Computed values

| formula | case | method | remark | Ga 2p3/2 chemical shift referenced to the substrate's own Ga 2p3/2 line [eV] |
|---|---|---|---|---|
| OH-terminated amorphous InGaZnO4 (6.9 OH nm⁻²) | surface Ga atom (bonded to 3 O, and to N of the adsorbate; 1.0 Å below the adsorbate-free surface's top heavy atom) beside reacted Zr(NMe2)4 (turned into C8H25N4Zr (with H from the slab, on Ga and O)), adsorbate coverage of 0.86 per nm² | HSE06 ΔSCF on r2SCAN+rVV10 geometries | its lab check passed, but had no case like this; one small patch, and a learned potential made the glass; the surface is metastable, as it has a lower form; other products may be lower | 0.21 |